orthorhombic Rh1 Y1 Zr2 (Immm); r2SCAN; reflectance (450 nm): 53 %; reflectance (550 nm): 57 %; reflectance (633 nm): 59 %; reflectance (650 nm): 59 %